Simulation summary

LAK on r2SCAN geometries predicts that an O atom (bonded to 3 In; to 2 In and 1 Zn without the defect; 3.91 Å from the defect) at interstitial H (charge +1; as a hydroxyl; nearest metals Zn at 2.4 Å, Zn at 2.4 Å, In at 2.6 Å, Ga at 2.7 Å and In at 2.9 Å) in amorphous oxide with a metal composition of In:Ga:Zn = 5:1:6 (remark: such values missed their lab check; a learned potential made the glass; the sign means little, as η is near 1) has a ¹⁷O C_Q of 2.28 MHz. ωB97M-V/SMD//B3LYP-D4 predicts that the BF2-OSi(OH)3 + H3PO4 reaction in water (B–O cleavage, borosilicate glass cluster model) (3 further explicit waters, etchant at 1 mol/L, associative path) (remark: this method missed its lab check; rough, as its top isn't a saddle) has a gas-phase electronic contribution to the activation free energy at 25 °C of 24.3 kJ/mol, a continuum solvation contribution to the Gibbs energy of activation at 25 °C of 61.4 kJ/mol, a ZPE correction to the activation free energy at 25 °C of -3.7 kJ/mol, a ΔH‡_thermal (25 °C, excl. ZPE) of 1.0 kJ/mol and an activation entropy term −TΔS‡ at 25 °C of -5.3 kJ/mol. DD-RSH-CAM gives Au on the Y site in YAG (Y3Al5O12) a nearest-neighbor Au-O distance (charge state -1) of 2.21 Å, an off-center displacement of Au (charge state -1) of 0.11 Å, a nearest-neighbor Au-O distance (charge state -2) of 2.47 Å and an off-center displacement of Au (charge state -2) of 0.01 Å. HSE06-D3(BJ)//r2SCAN+rVV10 predicts that the reaction O-H* + O-Ta(NMe2)4* → (O)2Ta(NMe2)3* + HNMe2 (later ligand exchange; following O-H* + Ta(NMe2)5 → O-Ta(NMe2)4* + HNMe2; the grafted Ta is bonded to two O of the surface) on (001) surface of monoclinic ZrO2, hydroxylated with 7.5 bridging OH per nm² (1.07 nm² cell) (remark: r2SCAN+rVV10 missed its lab check on barriers; other bonds change too) has an overall activation energy (maximum energy increase from any state to any later state, including desorption) of 0.57 eV. HSE06 gives a complex of a vacancy on the B sublattice and C on the As site in zinc-blende BAs (in its lowest form at each charge) (remark: the spin is unsure; not checked against measurements) a variation in defect formation energy with Fermi level at the top of the valence band, charge state -1, isotropic volume change of -1.5% of -175 meV, a variation in defect formation energy with Fermi level at the top of the valence band, charge state -1, isotropic volume change of +1.5% of 158 meV, a strain-induced change in formation energy of the defect in charge state -1 with the Fermi level at the valence band maximum, most favourable orientation, (001) biaxial strain of -2% of -522 meV, a strain-induced change in formation energy of the defect in charge state -1 with the Fermi level at the valence band maximum, most favourable orientation, (001) biaxial strain of +2% of 75 meV, a ΔE_form (-1% strain, uniaxial stress ∥ [110], q = -1, E_F at VBM, most stable orientation) of -218 meV and a ΔE_form (+1% strain, uniaxial stress ∥ [110], q = -1, E_F at VBM, most stable orientation) of -28 meV. TASK on r2SCAN geometries predicts that GaSb (F-43m) with Be on 3.12% of the Ga sites (5.5×10²⁰ cm⁻³) (periodic array of neutral dopants, at the undoped r2SCAN+rVV10 lattice, no spin-orbit coupling) (remark: the same calculation in HSE06 missed its lab check) has a calculated dopant-induced band-gap change ΔE_g between host-derived band edges of 0.044 eV. LAK on r2SCAN geometries predicts that an O atom (bonded to 1 In and 2 Ga; 3.43 Å from the defect) at two interstitial H from a split H2 (charge 0; as one H on metal and a hydroxyl; the metals nearest to either H are Zn at 1.9 Å, In at 1.9 Å, Ga at 2.4 Å, In at 2.5 Å and Zn at 3.2 Å) in amorphous InGaZnO4 of low density (4.75 g/cm³) (remark: such values missed their lab check; a learned potential made the glass) has a ¹⁷O C_Q of 5.10 MHz. r2SCAN+rVV10 gives the etch step *AsH + HBr(g) → Br (on 1 In) + *AsH-H (HBr splitting its H-Br bond; once the site has reacted with 1 HBr) on bare In0.5Ga0.5As(110) (1.46 nm² cell) (remark: not checked against measurements; the alloy is an ordered stand-in) an adsorption energy ΔE_ads of the unreacted species (more negative = more strongly bound) of -0.72 eV and a reaction energy ΔE_r (product relative to isolated reactants) of -0.56 eV. ωB97M-V/SMD//B3LYP-D4 predicts that the aqueous cleavage of the Ge-O bond of Ge(GeH3)3-OGeH3 (a cluster model of germanium's native oxide) by H2O2 (keeping its O-O bond) (3 further explicit waters, etchant at 1 mol/L, direct path with no adduct) (remark: this method missed its lab check) has an E_el(reactant complex) − E_el(separated reactants) of -47.9 kJ/mol and a product complex (PC) electronic energy relative to infinitely separated reactants of -37.7 kJ/mol. ωB97X-D3(BJ) predicts that the transition state of the gas-phase abstraction Cu(dmap)2 + CH3 → Cu(CH3N(CH3)CH2C(CH3)O)(dmap) + CH4 (singlet path; dmap: 1-dimethylamino-2-propoxide) (remark: spin-contaminated) has a breaking C–H bond length of 1.24 Å, a Mayer bond order of the scissile carbon–hydrogen bond of 0.60, a length of the developing carbon–hydrogen bond of 1.54 Å and a C–H Mayer bond order (forming bond) of 0.41. rev-vdW-DF2 gives the band of the O-H stretch of hydrogen-bonded OH bonded to Si (11 modes per cell) at the reacting site before the step O-H* + HfCl4 → O-HfCl3* + HCl on OH-terminated 4H-SiC(0001) (one OH per surface Si atom) (1.0 nm² cell) (remark: not checked against measurements; an idealized termination) an IR intensity per cell with the field normal to the surface of 110 km/mol. PBEsol predicts that the H adatom on the (110) surface of cubic NiAl (#221) (unreconstructed, with the step along [1-11], on the vicinal (5 4 -1) surface with terraces 10.5 Å wide, one H per 9.9 Å of step, with H in the terrace's middle, bonded to 1 Ni of the terrace) has a height over the unrelaxed terrace surface, the lower of the 2 distinct values of 1.15 Å, a height relative to the unrelaxed terrace, upper of its 2 distinct values of 1.41 Å, a nearest-neighbor H–Ni distance (smaller of 2 distinct values) of 1.49 Å and a d_min(H–Ni), higher of 2 distinct values of 1.56 Å. DD-PBE0 on HSE06 geometries predicts that a complex of Mn on the Ga site and As on the N site in GaN (charge 0, spin 2, about C3v symmetry, nucleus: Mn with 3 N at 1.99 to 2.00 Å and 1 As at 2.31 Å, part of the defect and with the most spin) has a Voronoi spin population of the atom of 3.877 electrons. HSE06 predicts that interstitial Pt in zinc-blende CdS (F-43m) (remark: a lower state may be missing; a further charge may be stable; this method missed its lab check) has a most positive thermodynamically stable charge state of 2 e and a minimum stable charge state of 0.00 e. r²SCAN predicts that an O atom (bonded to 3 Ga; 2.48 Å from the defect) at an O vacancy holding one H (charge -1; as H on metal; the missing O was bonded to 1 In, 1 Ga and 1 Zn; nearest metals Ga at 1.8 Å, Zn at 2.1 Å, In at 2.6 Å, Zn at 3.0 Å and Ga at 3.2 Å) in amorphous oxide with a metal composition of In:Ga:Zn = 1:2:1 (remark: not checked against measurements; a learned potential made the glass; it may ionize in a larger cell; metals trap two of the electrons, and in HSE06 such forms are almost never as stable as charge +1; without the cell's charged background, about 0.2 eV higher per unit of positive charge; with the core hole its sign may differ) has an initial-state O 1s core-level shift (CLS) from the mean O binding energy in the defect-free film of 0.71 eV and an initial-state O 1s core-level shift (CLS) from the same atom's binding energy in the pristine structure of 0.01 eV. r²SCAN predicts that a complex of a vacancy on the O sublattice and Sc on the Hf site in HfZrO4 (#7) (on the O site with 2 Hf + 1 Zr neighbours at a mean 2.11 Å, net spin 1 μB at charge 0 and 0 μB at charge -1, in a metastable form at charge -1) (remark: this method missed its lab check) has an acceptor level (0/1−) above E_v of 3.69 eV and an acceptor level (0/1−) below E_c of 0.78 eV. PBE0-D3(BJ)//ωB97X-D3(BJ) predicts that an intermediate of the gas-phase ligand exchange Ir(hfac)(CO)2 + BH3 → IrH(CO)2 + BH2OC(CF3)(CHC(CF3)(O)) (singlet, with both the old and the new bonds; hfac: hexafluoroacetylacetonate) (remark: not checked against measurements) has a ΔH_298 with respect to the isolated reactants of -70.4 kJ/mol. RPBE//rev-vdW-DF2 predicts that CH3 adsorbed on Ru(0001) precovered with 9.8 CO per nm² (1.02 nm² cell) (remark: the same calculation in rev-vdW-DF2 missed its lab check on clean surfaces) has a ΔE_ads (negative for stable adsorption) of -1.14 eV and a change in E_ads with respect to the pristine surface (positive = less strongly bound) of 0.64 eV. HSE06 predicts that a complex of S on the N site and Be on the Al site in AlN (charge +1, spin 1/2, about Cs symmetry, nucleus: N with 3 Al at 1.90 Å, with the most spin) has a ¹⁴N HFC principal value A_ii (lowest in magnitude) of -12.6 MHz, a nitrogen-14 hyperfine interaction tensor eigenvalue with the middle absolute value of -12.6 MHz, a largest-magnitude principal value of the ¹⁴N hyperfine tensor of 92.1 MHz and a core-polarization correction to the ¹⁴N Fermi-contact hyperfine coupling of -34.7 MHz. HISS predicts that a complex of an interstitial Fe atom and In at a substitutional site in Si (net spin 4 μB at charge +1 and 3 μB at charge 0) has a ΔQ (+1/0) of 1.26 amu^½ Å and a maximum atomic displacement between charge states +1 and 0 of 0.07 Å. r²SCAN gives H_i defect in amorphous In-Hf oxide, cation ratio In:Hf = 5:1 (remark: a learned potential made the glass; probably too shallow; leaves out levels buried in the valence band) a σ(occupied KS H level) over sites, q = -1 of 0.16 eV. optB88-vdW//rev-vdW-DF2 predicts that the reaction 2 Ni(EtCp)2(g) + SiH2I2(g) → Ni2Si(s) + 4 cyclo[C(CHCH3)CHCHCHCH](g) + 3 H2(g) + I2(g) (remark: this method missed its lab check, putting depositions too far uphill) has a ΔE_elec of reaction of 2.48 eV, a Gibbs free energy of reaction at 200 °C and 1 bar partial pressure of each gas of -1.42 eV, a Gibbs free energy of reaction at 300 °C and 1 bar partial pressure of each gas of -2.10 eV and a Gibbs free energy of reaction at 400 °C and 1 bar partial pressure of each gas of -2.78 eV. HISS gives an As-vacancy defect near the Al2O3–In0.5Ga0.5As(001) (cation-terminated) interface (2.0 Å into the In0.5Ga0.5As from interface 1, the upper cation-terminated (001) face of In0.5Ga0.5As against Al2O3) (remark: one site in one model; a metastable level in HSE06; the same calculation in HSE06 missed its lab check) an energy of the +3/+2 transition level relative to the valence-band edge of In0.5Ga0.5As of 0.36 eV. ωB97M-V//ωB97X-D3(BJ) predicts that gaseous WCl5(OSiMe3) (name: pentachloro(trimethylsiloxo)tungsten) (remark: not checked against measurements; far from the other functionals) has an EA_v of 3.75 eV, an AEA of 4.03 eV and an anion VDE of 4.27 eV.